At the HSE06 level, KRbSn₂O₃ (R-3m) shows a computed band gap of 1.7 eV.